{"formula": "a parallel bilayer of H-MoTe2 in AbA AbA stacking", "case": "under a vertical pressure of 4 GPa, sites lettered from the bottom, anions in capitals", "xc": "rev-vdW-DF2", "remark": "not checked against measurements; sensitive to the choice of valence shells", "relative enthalpy ΔH with respect to AbA BcB stacking [meV per unit cell]": 278.94, "interlayer distance between facing atomic planes [Å]": 3.731}
{"formula": "a parallel bilayer of WSe2 with its upper layer shifted 5/12 of the cell's long diagonal from AbA AbA stacking", "case": "under a vertical pressure of 4 GPa, sites lettered from the bottom, anions in capitals, AbA BcB is at 1/3", "xc": "r²SCAN+rVV10", "remark": "not checked against measurements", "relative enthalpy ΔH with respect to AbA BcB stacking [meV per unit cell]": 21.03, "interlayer distance between facing atomic planes [Å]": 2.973, "electrostatic potential jump from the vacuum below to the vacuum above [mV]": -62.9}
{"formula": "midpoint geometry between the AbA-BcB and AbA-CaC stacking orders of R-type bilayer MoS₂", "case": "at 2 GPa vertical pressure, sites listed from the bottom up, capitals for anions", "xc": "optB86b-vdW", "remark": "not checked against measurements; sensitive to the choice of valence shells", "relative enthalpy ΔH with respect to AbA BcB stacking [meV per unit cell]": 27.33, "interlayer distance between facing atomic planes [Å]": 2.944}